DFT results

| crystal | symmetry | case | theory | remark | surface energy γ [J m⁻²] | expt. |
|---|---|---|---|---|---|---|
| SnPb2Se3 | P-3m1, No. 164 | (11-20)-oriented surface, thickness t = 4.3 Å | PBEsol | - | 0.26 | - |
| IrCo3 | P6_3/mmc, No. 194 | (0001)-oriented surface, thickness t = 6.2 Å | CHGNet 0.3.0 (machine-learned potential) | - | 1.46 | - |
| CoFe2V | P4/mmm, No. 123 | (110)-oriented surface, thickness t = 8.1 Å | PW91 | doubtful: it includes the strain energy of another functional's geometry | 2.41 | - |
| ordered PtGe0.5Si0.5 | Pmc2_1, No. 26 | (010)-oriented surface, thickness t = 18.3 Å | PET-OMat-S (machine-learned potential) | - | 1.50 | - |
| Ni2PtFe3 | C2/m, No. 12 | (100)-oriented surface, thickness t = 15.3 Å | MACE-MPA-0 (machine-learned potential) | - | 2.31 | - |
| Mo2Nb | P-3m1, No. 164 | (10-10)-oriented surface, thickness t = 5.3 Å | WC | doubtful: it includes the strain energy of another functional's geometry | 2.73 | - |
| La2BiO2 | I4/mmm | (100) surface, 8.2 Å film | RPBE+D3 | doubtful: it includes the strain energy of another functional's geometry | 0.93 | - |
| Mg3F2Br4 | I4/mmm, No. 139 | (100)-oriented surface, thickness t = 15.4 Å | PBEsol | - | 0.15 | - |
| titanium(IV) oxide | Pnma, No. 62 | (001)-oriented surface, thickness t = 4.5 Å | CHGNet 0.3.0 (machine-learned potential) | - | 0.73 | TiO2 (rutile, P42/mnm): mean surface energy = 2.2 J/m² (calorimetry) |
| ordered Zr0.5Ti0.5O2 | P2/c, No. 13 | (001)-oriented surface, thickness t = 5.2 Å | PBE | - | 0.93 | - |
| LiSbF2Br2 | Pmn2_1, No. 31 | (100)-oriented surface, thickness t = 5.9 Å | PBEsol | - | 0.21 | - |
| norsethite MgBaC2O6 | R-3m, No. 166 | (11-20)-oriented surface, thickness t = 7.6 Å | r2SCAN | doubtful: it includes the strain energy of another functional's geometry | 0.93 | - |